DFT results

Compound	Space group	Case	Method	Result
Zn2SnSiP4	I-4	-	HSE06 hybrid DFT	computed band gap 2.03 eV
vacancy-ordered double perovskite Rb2SeBr6	-	-2.4% strain applied along the [111] axis	r2SCAN meta-GGA	energy relative to the unstrained cell 1.584 meV/atom; uniaxial stress, positive in tension -0.620 GPa
Rb2TeCl4Br2	I4/mmm	-	HSE06 hybrid DFT	computed band gap 2.98 eV
MnBPb	P21/m	parallel spin alignment	AM05	computed band gap 0.00 eV